At the PBE level, Ta3WO8 (Immm) (at 20 GPa) shows a density of states within about 0.4 eV of the Fermi energy of 0.395 states/eV per atom.
According to LDA, Mo3TaS6Se2 (P3m1) (-4.5% biaxial strain in the (0001) plane) has a density of states within about 0.4 eV of the Fermi energy of 0.204 states/eV per atom.
According to LDA, Nb3Mo3Co7 (R3m) (uniaxial strain ∥ [0001]: +2%) has a density of states within about 0.4 eV of the Fermi energy of 1.206 states/eV per atom, an elastic strain energy of 6.203 meV/atom and a uniaxial stress (tension positive) of 8.100 GPa.
According to PBE, MoReS3Se (Pm) (+2% biaxial strain in the (001) plane) has a density of states within about 0.4 eV of the Fermi energy of 0.446 states/eV per atom.
According to PBE, TaNbC2 (P3m1) (remark: doubtful) has a density of states within about 0.4 eV of the Fermi energy of 0.443 states/eV per atom.
At the PBEsol level, niobium dioxide (C2/m) (remark: doubtful: the average over energy may be far from the value at the Fermi level itself, and can even change the other way) shows a density of states within about 0.4 eV of the Fermi energy of 0.310 states/eV per atom.
According to r2SCAN+rVV10, Mo2VReS8 (P-6m2) (under biaxial strain of +2% in the (0001) plane) has a density of states within about 0.4 eV of the Fermi energy of 0.242 states/eV per atom, a spin polarization P close to the Fermi level of 14.52 % and a largest atomic spin magnetic moment of 0.832 μB.
According to r2SCAN, HfTaN (Pm) (42% unlike-species pairs, Pm ordering) has a density of states within about 0.4 eV of the Fermi energy of 0.320 states/eV per atom and a configurational energy relative to the ordered Pm structure containing 50% unlike pairs of 4.027 meV/atom.
According to LDA, Cr5Te8 (C2/m) (remark: doubtful) has a density of states within about 0.4 eV of the Fermi energy of 0.488 states/eV per atom.
At the r2SCAN level, Ca2Co2O5 (Pbam) shows a density of states within about 0.4 eV of the Fermi energy of 0.322 states/eV per atom, a spin polarization P close to the Fermi level of -50.78 % and a largest atomic spin magnetic moment of 1.952 μB.
At the r2SCAN level, WMoN2 (P3m1) (under biaxial strain of +2% in the (0001) plane) shows a density of states within about 0.4 eV of the Fermi energy of 0.368 states/eV per atom.
At the TPSS level, HfTaSi (Pnma) (fixed HfMoSi cell) shows a density of states within about 0.4 eV of the Fermi energy of 0.486 states/eV per atom.
According to r2SCAN, HfZrNb2O8 (Pmm2) (under biaxial strain of +0.5% in the (001) plane) (remark: doubtful: the average over energy may be far from the value at the Fermi level itself, and can even change the other way) has a density of states within about 0.4 eV of the Fermi energy of 0.483 states/eV per atom.
According to rVV10, VMo3Te2S6 (Pm) (-0.8% uniaxial strain along [100]) has a density of states within about 0.4 eV of the Fermi energy of 0.423 states/eV per atom, an elastic strain energy of 0.623 meV/atom and a uniaxial stress (tension positive) of -1.200 GPa.
At the r2SCAN level, Si8C5Ge3 (Pm) shows a density of states within about 0.4 eV of the Fermi energy of 0.171 states/eV per atom.
According to BLYP, TiRuO4 (P21/c) has a density of states within about 0.4 eV of the Fermi energy of 0.651 states/eV per atom, a spin polarization P close to the Fermi level of -8.61 % and a largest atomic spin magnetic moment of 0.200 μB.
According to PBEsol, C14 TaMn2 has a density of states within about 0.4 eV of the Fermi energy of 1.414 states/eV per atom.
At the r2SCAN level, Mn2PBr (Cm) shows a density of states within about 0.4 eV of the Fermi energy of 0.201 states/eV per atom and a largest atomic spin magnetic moment of 3.972 μB.
According to PBEsol, WV3O8 (Cmmm) has a density of states within about 0.4 eV of the Fermi energy of 0.497 states/eV per atom, a spin polarization P close to the Fermi level of 52.13 % and a largest atomic spin magnetic moment of 1.073 μB.
At the WC level, CsMn2P2 (I4/mmm) (NSP calculation) shows a density of states within about 0.4 eV of the Fermi energy of 1.353 states/eV per atom.
At the PBE+D3(BJ) level, TaPt3S2Se6 (Pm) (+2% biaxial strain parallel to (010), zero out-of-plane strain) shows a density of states within about 0.4 eV of the Fermi energy of 0.246 states/eV per atom, an elastic strain energy of 5.974 meV/atom and an average in-plane normal stress (+ tensile, − compressive) of 2.246 GPa.
According to PBE, NbMo7N8 (P3m1) (uniaxially strained by -3% along [0001], zero transverse strain) has a density of states within about 0.4 eV of the Fermi energy of 0.418 states/eV per atom, an elastic strain energy of 22.45 meV/atom and a uniaxial stress (tension positive) of -23.69 GPa.
At the vdW-DF-cx level, LiW6Se8 (R-3) shows a density of states within about 0.4 eV of the Fermi energy of 0.490 states/eV per atom.
According to PBE+D3(BJ), SbTaC2 (P3m1) has a density of states within about 0.4 eV of the Fermi energy of 0.249 states/eV per atom.